DFT-r2SCAN run on cubic MgZn₃Se₄ (P4̄3m), Si-for-Se substitution, atomically ordered alloy (remark: this charge state isn't settled) finished: net atomic charge of Si from Bader analysis, defect charge state 0 = -0.51 e